Formula  Symmetry  Functional  Magnetic moment per atom [μB/atom]
Nb2Fe  I4/mmm  DFT-LDA  0.19